crystal	space group	system	theory	density of states within about 0.4 eV of the Fermi level [states/eV per atom]
Ti3Hf2C2N3	R-3m	neutral H interstitial, 40-atom cell	r²SCAN	0.312